When a (1 1 1) slab of Cd3 Ni1 (space group Pm-3m) (7.1 Å thick film) is calculated with BLYP, the theoretical band gap is 0.00 eV. When Se2 Si1 Te3 Y6 (space group C2/m) is calculated with HSE06, the theoretical band gap is 0.00 eV.